Computed values

hybrid DFT (HSE06) predicts that an ultrathin sheet of ordered GeS₀.₅Se₀.₅ (using the Sn₂SSe cell parameters) has an electron affinity (EA) of 3.57 eV.